crystal	symmetry	functional	remark	result
V2CrFe	Fm-3m	DFT (PBEsol)	-	Poisson's ratio from the Hill-averaged bulk and shear moduli 0.300; vL (polycrystal) 7.388 km s⁻¹; polycrystalline transverse sound velocity 3.949 km s⁻¹; Debye temperature derived from elastic moduli 580.9 K
PbPtO3	Cmcm	DFT (r2SCAN)	doubtful: two programs disagree under PBEsol	Poisson's ratio from the Hill-averaged bulk and shear moduli 0.319; vL (polycrystal) 4.106 km s⁻¹
magnesiochromite (MgCr2O4)	-	DFT (r2SCAN)	not the ground state	Poisson's ratio from the Hill-averaged bulk and shear moduli 0.314; vL (polycrystal) 8.366 km s⁻¹; polycrystalline transverse sound velocity 4.354 km s⁻¹; Debye temperature derived from elastic moduli 663.9 K
Ba2UCrO6	Fm-3m	DFT (PBEsol)	-	Poisson's ratio from the Hill-averaged bulk and shear moduli 0.286; vL (polycrystal) 5.755 km s⁻¹; polycrystalline transverse sound velocity 3.152 km s⁻¹; Debye temperature derived from elastic moduli 434.3 K